Simulation summary

At the HSE06 level, MgGeZn2O4 in Pmm2 (on the lattice of MgSnZn2O4) shows a computed bandgap energy of 2.54 eV.